r2SCAN predicts that palmierite-type Ba3Nb2O8 (R-3m) has a calculated bandgap of 5.26 eV. r2SCAN+rVV10 predicts that Ru2MoAl7Co (Cm) has a mean atomic volume of 13.9 A^3/atom. r2SCAN gives In4AlGa5As8Bi2 (C2) (+1.5% shear strain between [010] and [100]) an E_strained − E_unstrained of 0.778 meV atom⁻¹ and a τ of 0.620 GPa. PBEsol predicts that AlSc2InN4 (P2/m) has a me* of 0.49 m₀. LDA predicts that a sheet of ZrSn3Se8 has an electronic DOS in a window of about ±0.2 eV centered on the Fermi energy of 0.129 states/eV per atom. PBEsol gives InAl2N2As (#156) (with the lattice vectors of GaAl2N2As) (remark: doubtful) a reflectance at 589 nm of 37.12 % and a refractive index at a wavelength of 589 nm of 1.673. r2SCAN predicts that FeCo2NiPd (#2) (P-1 ordered phase, 80% dissimilar pairs) has a magnetic moment of 1.51 Bohr magnetons per atom. HSE06 gives Mg4CdHgS6 (#1) (with the lattice vectors of Mg4CdHgSe6) an average distance from each atom to its closest neighbor of 2.584 Å and a ⟨d⟩ from the S site to its 4 NNs of 2.605 Å.